We ran r²SCAN+rVV10 on the ligand transfer F* + AlH(CH3)2 → H* + AlF(CH3)2, which hands H to a top Zn atom (originally bonded to 4 F and 1 O) on surface-fluorinated wurtzite ZnO(10-10), θ(F) = 11.9 nm⁻² (simulation cell with a 1.34 nm² cross-section parallel to the surface) (remark: the surface is metastable, as it has a lower form) and found that its H-Zn distance at the transition state (a bond that the reaction forms) is 1.52 Å, its Al-F distance at the transition state (a bond that the reaction forms) is 2.77 Å, its Al-H distance at the transition state (a bond that the reaction breaks) is 2.47 Å and its lower bound on the transition state's imaginary frequency is 98 cm-1.